Calculated properties

Formula & Symmetry & Method & Atomic volume [Å3/atom] \\
\hline
hexagonal Au$_2$Cu & P$\bar{6}$2m, No. 189 & PET-OMat-S (machine-learned potential) & 16.0 \\
tetragonal Ge$_2$PdTi$_2$ & P4/mbm, No. 127 & PET-OMAD-S (machine-learned potential) & 15.4 \\
orthorhombic Cd$_4$CuIn$_2$NaS$_8$ & Amm2, No. 38 & DFT (PBEsol) & 24.1 \\
tetragonal AlAuGa$_5$La & P4mm, No. 99 & PET-OMAD-S (machine-learned potential) & 19.5 \\